1. GaAl₂BP₄ [P3m1], biaxial ε∥ = +1%, (0001) plane: GFN1-xTB (tight binding) energy relative to the unstrained cell 2.126 meV/atom, mean in-plane stress, positive in tension 1.729 GPa
2. BeZnCd₄Se₆ [Cm]: PET-OMAD-S (machine-learned potential) (remark: without LO-TO splitting) highest zone-center phonon 452 cm-1
3. YGaO₂S [P4mm]: TM electron effective mass 0.26 m_e
4. BaSrZnAg [F4̄3m]: HISS (remark: without LO-TO splitting) highest zone-center phonon 104 cm-1
5. MgZn4O5 [I4/m]: DFT-PBEsol (remark: without LO-TO splitting) highest zone-center phonon 467 cm-1
6. cubic perovskite CsYbCl₃, +2.4% [110] uniaxial strain: DFT-PBEsol static dielectric constant 10
7. CaCuMgSi2 [I-4m2], on the lattice of CaAgMgSi2: DFT-r2SCAN mean distance to the nearest neighbour 2.653 Å, mean distance from the Cu site to its 8 nearest neighbours 2.815 Å
8. Cs₃NbSeTe₃ [R3m]: r²SCAN0 computed band gap 3.0 eV
9. K2CdBr2Cl2 [C2/m], -2.25% biaxial strain in the (001) plane, other dimensions held: DFT (LDA) (remark: without LO-TO splitting) highest zone-center phonon 250 cm-1
10. pyrite-type SiN₂, biaxial ε∥ = -2.4%, (001) plane: DFT-HSE06 computed smallest direct gap 7.324 eV
11. Pt2CuAl2 [P3m1]: PET-OMat-S (machine-learned potential) bulk modulus 149 GPa
12. Sr₂Zn₃CdO₆ [C2]: TASK electron effective mass 0.33 m_e